Compound	System	Functional	Remark	Overall reaction energy per removed atom [eV]
GaF3(01-12) at its fivefold site	reaction Ga* + 3 F* + 2 Hacnac(g) → Ga vacancy + GaF(acnac)2(g) + 2 HF(g) (acnac = 4-iminopent-2-en-2-olate) at a top Ga atom (originally bonded to 5 F), 2.01 nm² cell	RPBE//r2SCAN+rVV10	r2SCAN+rVV10 missed its lab check on which materials etch	1.77